An ultrathin sheet of BN (two layers, turned 180°, N over a hollow) was studied in rev-vdW-DF2 (remark: doubtful), where its conduction band minimum below the vacuum level equals 1.93 eV. Within PBE+D3(BJ), an ultrathin sheet of CdF2 (two layers, turned 180°, F over F) is found to have a bilayer binding energy of 0.102 J m-2. ZrSSe (I212121) was studied in DFT-LDA, where its hole effective mass mh* harmonically averaged over directions equals 1.275 m0. CdHgO2 (P4/mmm) (1 + 1 superlattice) was studied in DFT-LDA, where its calculated band gap Eg equals 0.00 eV. Within DFT (PBE), NbTaAsP (No. 25) (1 + 1 superlattice) is found to have an E_form of -0.79 eV/atom. LuCsSeS (No. 10) (1 + 1 superlattice) was studied in LAK, where its E_form equals -1.99 eV/atom. Within TPSS, Sb3AlAs4 (No. 25) is found to have a density of electronic states g(E) within roughly 0.4 eV on either side of the Fermi level of 0.248 states/eV per atom. Within DFT (PBE), MnCdAsI (P3m1) is found to have an average volume per atom of 25.2 Å3/atom. Within PBE+D3(BJ), an ultrathin sheet of MoSTe (remark: doubtful) is found to have a conduction band minimum below the vacuum level of 3.28 eV. HfNb2CN2 (No. 139) was studied in rSCAN, where its density of electronic states g(E) within roughly 0.4 eV on either side of the Fermi level equals 0.417 states/eV per atom. Within HSE06@PBE, Rb2Li2SeS (P21/m) (2 + 2 superlattice) is found to have a calculated band gap Eg of 3.47 eV. A sheet of MoS2 (two layers, turned 180°, S over a hollow) was studied in HSE06 hybrid DFT, where its conduction band minimum below the vacuum level equals 4.05 eV.